{"compound": "In6TeO12", "space_group": "R-3, #148", "system": "v_O center, frac. coords [0.02, 0.22, 0.4], Wyckoff symbol 18f", "method": "DD-RSH-CAM", "remark": "further charges may be stable", "ε(0/2+) − Ev [eV]": 3.59, "Ec − ε(0/2+) [eV]": 0.35}
{"compound": "CaAlO4B", "space_group": "Ccc2, #37", "system": "Si_B center", "method": "HSE06", "remark": "further charges may be stable", "ε(-/+) − Ev [eV]": 5.06, "Ec − ε(-/+) [eV]": 1.53}
{"compound": "indium sulphide", "space_group": "I4_1/amd, #141", "system": "Cl_S center, Wyckoff position 16h (0, 0.01, 0.08)", "method": "HSE06", "remark": "further charges may be stable", "ε(0/+) − Ev [eV]": 1.85, "Ec − ε(0/+) [eV]": 0.02}
{"compound": "WOBr4", "space_group": "I4", "system": "S on Br's site", "method": "DD-RSH-CAM", "remark": "further charges may be stable", "ε(+/3+) − Ev [eV]": 0.53, "Ec − ε(+/3+) [eV]": 1.74, "ε(-/+) − Ev [eV]": 1.58, "Ec − ε(-/+) [eV]": 0.69}
{"compound": "Cu3Ga3Te4Se2", "space_group": "C2", "system": "Te vacancy, site 4c at 0.17 0.26 0.17", "method": "r²SCAN+rVV10 with HSE06 band edges", "remark": "further charges may be stable", "ε(2-/0) − Ev [eV]": 0.88, "Ec − ε(2-/0) [eV]": 0.43}
{"compound": "GaCuTeSe", "space_group": "Cc, #9", "system": "N_Te center", "method": "r²SCAN+rVV10 with HSE06 band edges", "ε(-/0) − Ev [eV]": 0.04, "Ec − ε(-/0) [eV]": 1.32}
{"compound": "monoclinic BIT", "system": "N_O center, 2a site at (0.36, 0.48, 1.0)", "method": "HSE06", "ε(2+/3+) − Ev [eV]": 0.85, "Ec − ε(2+/3+) [eV]": 2.99}
{"compound": "Rb2AgNbS4", "space_group": "Fddd", "system": "interstitial S", "method": "r²SCAN+rVV10 with HSE06 band edges", "remark": "further charges may be stable", "ε(0/+) − Ev [eV]": 0.36, "Ec − ε(0/+) [eV]": 2.77}
{"compound": "CdSiAsP", "space_group": "Cc, #9", "system": "v_Si center", "method": "HSE06", "remark": "further charges may be stable", "ε(4-/2-) − Ev [eV]": 1.53, "Ec − ε(4-/2-) [eV]": 0.29}
{"compound": "HfScCuS4", "space_group": "Imma, #74", "system": "Cu_Sc center", "method": "r²SCAN with HSE06 band edges", "remark": "further charges may be stable", "ε(2-/-) − Ev [eV]": 0.86, "Ec − ε(2-/-) [eV]": 0.04}
{"compound": "GaCa6N5", "space_group": "P6_3/mcm, #193", "system": "Si_Ga center", "method": "DD-RSH-CAM", "ε(0/+) − Ev [eV]": 2.07, "Ec − ε(0/+) [eV]": 0.03}
{"compound": "SrSc2(SeO3)4", "space_group": "P-1", "system": "La on Sr's site", "method": "r²SCAN with HSE06 band edges", "ε(-/+) − Ev [eV]": 3.32, "Ec − ε(-/+) [eV]": 2.31, "ε(3-/-) − Ev [eV]": 3.91, "Ec − ε(3-/-) [eV]": 1.72}